Computed values

SiO2 (P6222), +2% uniaxial strain along [0001] by GGA-PBEsol -> average electron effective mass 0.52 m_e [experiment: SiO2 (amorphous): electron mass = 0.5 m_e (film, tunnelling effective mass, thermally grown thin oxide, Fowler-Nordheim tunnelling)]
SnCdW<sub>6</sub>Se<sub>6</sub> (P-6) by GFN1-xTB (tight binding) -> mean density of states in a window of roughly ±0.4 eV centred on E<sub>F</sub> 0.185 states/eV per atom
NbTi3O8 (C2/m), -1.2% uniaxial strain along [100] by GGA-PBE -> maximum site-projected spin moment 0.105 Bohr magnetons, E<sub>strained</sub> − E<sub>unstrained</sub> 0.680 meV atom⁻¹, applied uniaxial stress (σ > 0 for tension) -1.599 GPa
Ga<sub>2</sub>Y (P6/mmm) by PET-OMat-S (machine-learned potential) -> polycrystalline shear modulus in the Voigt-Reuss-Hill approximation 48.97 GPa, aggregate Young's modulus Y (VRH) 118.1 GPa, c<sub>11</sub> 162.3 GPa, c<sub>12</sub> 46.78 GPa, c<sub>13</sub> 40.86 GPa, c<sub>33</sub> 71.35 GPa